LaSbS in P4/nmm by PET-MAD-S 1.6 (machine-learned potential) => θ<sub>D</sub>^el 279.7 K